First-principles data

GeS2 (P42/nmc), Pt_{Ge} center, 1 in 8 by r2SCAN+D3(BJ) (remark: doubtful) → extinction coefficient at 193 nm 2.002
Sr3Ta2O8 (R-3m) by PBEsol (remark: doubtful: two programs disagree under PBEsol) → extinction coefficient at 193 nm 1.228
B1 CdTe by PBEsol (remark: doubtful: two programs disagree under PBEsol) → extinction coefficient at 193 nm 1.901
Mg4SeO3 (Pm-3m) by PBEsol → extinction coefficient at 193 nm 1.049, directionally averaged long-wavelength refractive index 2.049, extraordinary minus ordinary refractive index 0.000